{"compound": "dissociation of MoCl2 into MoCl and Cl in the gas phase", "method": "B2GP-PLYP-D3(BJ)//ωB97X-D3(BJ)", "remark": "not checked against measurements", "bond cleavage energy at 0 K [eV]": 3.95}
{"compound": "Ge (Fd-3m) with Ga on 0.463% of the Ge sites (2.0×10²⁰ cm⁻³)", "system": "periodic array of neutral dopants, at the undoped r2SCAN lattice, no spin-orbit coupling, conduction band edge taken at L", "method": "TASK on r2SCAN geometries", "remark": "the same calculation in HSE06 missed its lab check", "ΔEBM (pristine host, rigid-band model, equal hole density) [eV]": 0.332, "optical m* (undoped host, RBA, same hole density p) [m_0]": 0.238, "unscreened plasma energy of the undoped host in the rigid-band approximation at the same hole concentration [eV]": 1.08}